Simulation summary

With DFT (LDA), we obtain for the (0001) surface of trigonal Te (space group P3221) (21.8 Å film) a surface energy per unit area of 0.54 J/m².